Calculated properties

K6PaO6 (R-3) by r²SCAN => magnetic moment 0.1 Bohr magnetons per atom